Computed values

WC gives Ni2Cu2Al [I4/mmm] an electronic density of states near the Fermi level (within about 0.2 eV) of 0.470 states/eV per atom.

LDA predicts that TiWC2 [R-3m] has an electronic density of states near the Fermi level (within about 0.2 eV) of 0.355 states/eV per atom.

LDA predicts that Mn3Fe3SnGe [P-6m2] (pressurized to 10 GPa) has an electronic density of states near the Fermi level (within about 0.2 eV) of 0.933 states/eV per atom, a degree of spin polarisation around EF of 6.46 % and a largest atomic spin magnetic moment of 1.629 μ_B.

PW91 gives In2PBi [R3m] an electronic density of states near the Fermi level (within about 0.2 eV) of 0.175 states/eV per atom and a mean magnitude of the group velocity on the Fermi surface of 3.551 10⁵ m/s.

TPSS gives Ru3Co [Immm] an electronic density of states near the Fermi level (within about 0.2 eV) of 1.377 states/eV per atom, a mean magnitude of the group velocity on the Fermi surface of 2.816 10⁵ m/s, a degree of spin polarisation around EF of -21.96 % and a largest atomic spin magnetic moment of 0.994 μ_B.

PBE gives MgVO2S [P4/mmm] an electronic density of states near the Fermi level (within about 0.2 eV) of 0.257 states/eV per atom and a largest atomic spin magnetic moment of 1.017 μ_B.

rVV10 gives CuAg2Sn [Fm-3m] an electronic density of states near the Fermi level (within about 0.2 eV) of 0.232 states/eV per atom and a mean magnitude of the group velocity on the Fermi surface of 11.27 10⁵ m/s.

PBEsol gives Pt3CoGeSi3 [Pm] an electronic density of states near the Fermi level (within about 0.2 eV) of 0.280 states/eV per atom.